Calculated properties

Ba2CrO4 (space group P21/c) by hybrid DFT (HSE06) -> computed minimum direct band gap 3.36 eV, mass density 5.41 g/cm3, E_compound − E_competing phases -37 meV per atom
trigonal LaHfSbO₆ (space group P312) by hybrid DFT (HSE06) -> total (electronic + ionic) dielectric constant 16.4
rhombohedral Ta₁₂Al₈ON₃ (space group R32), spin-unpolarized by DFT (r2SCAN) -> formation energy per atom -0.75 eV per atom
rhombohedral Ti₄MoC₅ (space group R3̄m) by revTPSS -> formation energy per atom -0.80 eV per atom
Cs3Tl2I7 (space group I4/mmm) by DFT (r2SCAN) -> bulk modulus B_0 13 GPa
Ag7CuCr8Hf8S32 (space group Fmm2), gap: HSE06, wavelength: 589, thickness: 500 by r²SCAN with independent particles and HSE06's gap -> spread of the absorption onset energy E_onset between polarisations 0.16 eV, optical absorption coefficient α at 589 nm 5.34 per μm, theoretical maximum solar cell efficiency for a film 500 nm thick 26.9 %, ion-clamped dielectric constant within the independent-particle approximation (IPA) 8.39
Zn3AuGaS5 (space group P1) by DFT (r2SCAN) -> mass density 5.08 g/cm3, E_compound − E_competing phases 59 meV per atom, cohesive energy 3.29 eV per atom
tetragonal Ca₃EuO₄ (space group P4/mmm) by r²SCAN+rVV10 -> mass density 4.88 g/cm3, E_compound − E_competing phases 32 meV per atom, cohesive energy 5.76 eV per atom, density of states at the Fermi level 0.10 per eV per atom
monoclinic MgNiSi₂O₆(110) surface (space group C2/c) by r²SCAN+U (remark: with the H2O split) -> adsorption energy of H₂O at a cation site -1.63 eV, adsorption energy difference (H₂O minus NH₃) at a metal or metalloid cation site -0.40 eV
rhombohedral K₃Ag₃As₂(0001) surface (space group R3̄m) by r²SCAN+rVV10 (remark: may be polar) -> surface energy σ 0.52 J/m2
orthorhombic PrAsTe (space group Pnma) by r²SCAN+rVV10 -> bulk modulus B_0 67 GPa
orthorhombic LaIr₅Si₂(121) surface (space group Immm) by DFT (r2SCAN) -> surface energy σ 1.86 J/m2
SmRh3Si2 (space group P6/mmm) by DFT (r2SCAN) -> mass density 8.86 g/cm3, E_compound − E_competing phases 45 meV per atom, density of states at the Fermi level 0.24 per eV per atom
tetragonal LiCuAl₂Te₄ (space group I4̄) by r²SCAN+rVV10 -> formation energy per atom -0.60 eV per atom
MgHgZn2Se4 (space group I-42m), interstitial C by the study of a defect (r²SCAN+rVV10, against HSE06's band edges) -> defect formation energy E_f (E_F at midgap, most favorable chemical potentials) 5.12 eV, energy to form the interstitial from its elemental reservoir at a mid-gap Fermi level 5.12 eV
triclinic Ti₂ON₂ (space group P1) by DFT (r2SCAN) -> volume 10.5 A^3/atom